{"formula": "Cd3Cu3P4", "sg": "P-42m", "xc": "PET-OMat-S (machine-learned potential)", "formation energy per atom [eV per atom]": 0.17}
{"formula": "SrAu₂O₄", "sg": "I4₁/a", "xc": "DFT (PBEsol)", "formation energy per atom [eV per atom]": -1.08}
{"formula": "RuCoNiAl₆", "sg": "P-3m1", "case": "P-3m1 chemical order, 0% hetero-pairs", "xc": "DFT (PBEsol)", "formation energy per atom [eV per atom]": -0.33}
{"formula": "CuSnO2", "sg": "P4mm", "xc": "RPBE", "remark": "doubtful: it includes the strain energy of another functional's geometry", "formation energy per atom [eV per atom]": -0.72}
{"formula": "FeMnSbO6", "sg": "P42nm", "xc": "PBE+U", "formation energy per atom [eV per atom]": -1.82}
{"formula": "LiBOTe", "sg": "Pmm2", "xc": "LAK", "remark": "doubtful: it includes the strain energy of another functional's geometry", "formation energy per atom [eV per atom]": -0.68}
{"formula": "CsHgSb", "sg": "P6₃/mmc", "xc": "DFT (PBE)", "formation energy per atom [eV per atom]": -0.39}
{"formula": "GeF₂", "sg": "P2₁2₁2₁", "experimental value": "formation enthalpy -157.3 kcal/mol (single crystal, 298 K, fluorine bomb calorimetry)", "xc": "DFT-LDA", "remark": "doubtful: it includes the strain energy of another functional's geometry", "formation energy per atom [eV per atom]": -2.22}